| Crystal | System | Theory | Remark | ⟨d(O–Si)⟩ for bonds to the surface [Å] | Average Bader charge on each molecule's largest adsorbed fragment [e] | Change in cell dipole moment relative to the uninhibited surface, positive with the positive end outward [e Å] |
|---|---|---|---|---|---|---|
| a-SiO2 with an OH site density of 4.1 sites/nm² | inhibitor layer of octylphosphonic acid (bound by OctPO3H2 + OH* → PC8H18O3* + H2O), 1.45 nm² cell, 0.7 molecules per nm² | r2SCAN+rVV10 | one patch of a glass that a learned potential made; the slab has a lower form | 1.64 | -0.82 | 0.20 |
| amorphous Si3N4 with 4.3×10¹⁴ cm⁻² NH2 and 4.3×10¹⁴ cm⁻² NH | inhibitor layer of ethanol (bound by EtOH → C2H5O* + H*, opening a bond of the surface), 1.16 nm² cell, 0.9 molecules per nm² | r2SCAN+rVV10 | one patch of a glass that a learned potential made; sensitive to the site; the slab has a lower form; this layer may not form | 1.66 | -0.86 | -0.03 |